DFT results

| compound | system | functional | remark | thermodynamic charge transition level ε(-1/-2) referenced to the Si₀.₂₅Ge₀.₇₅ valence band maximum [eV] | Ec − E(-1/-2), Si₀.₂₅Ge₀.₇₅ [eV] | ε(-1/-2) − E_VBM, a-SiO₂ [eV] | trap level (-1/-2) below EC of a-SiO₂ [eV] |
|---|---|---|---|---|---|---|---|
| a Ge vacancy near the interface of SiO2 on relaxed Si0.25Ge0.75(001) | 4.7 Å into the Si0.25Ge0.75 from interface 2, at a site bonded to 3 Ge + 1 Si | hybrid DFT (HSE06) | one site in one model; includes a wider rearrangement of the stack; not converged with the cell's size; a broken-symmetry spin state; this method missed its lab check | 0.59 | 0.24 | 4.97 | 2.50 |